DFT results

* BaPtSi3 (100) in #107: r2SCAN work function Φ 3.55 eV
* ThRu3C (110) in #221: r²SCAN+rVV10 work function Φ 3.88 eV
* LiAlSi (110) in #216: r2SCAN work function Φ 4.45 eV
* ZrNb5C5 (101) in #12: r2SCAN work function Φ 3.69 eV
* Ni3GeO8 (11-23) in #166, non-spin-polarized: r2SCAN work function Φ 6.70 eV
* BiAlSe2 (01-12) in #166: r²SCAN+rVV10 work function Φ 4.73 eV
* Re6OsIr (10-10) in #164: r2SCAN work function Φ 4.85 eV
* NbMo (110) in #221: r2SCAN work function Φ 4.49 eV
* TaVTc2 in Fm-3m, (221) surface: r2SCAN work function Φ 4.17 eV
* ReMn2B (011) in #63: r2SCAN work function Φ 4.69 eV
* WTc3 (20-21) in #194: r2SCAN work function Φ 4.78 eV
* Sc3ZnO (110) in #221: PBEsol work function Φ 2.78 eV
* TaW2Si6 (102) in #139: r2SCAN work function Φ 4.97 eV
* Ni3Ge (10-10) in #194, non-spin-polarized: r2SCAN work function Φ 4.63 eV
* TaAu2 (11-22) in #191: r²SCAN+rVV10 work function Φ 4.88 eV
* LiSc3S4 (01-15) in #166: r²SCAN+rVV10 work function Φ 3.20 eV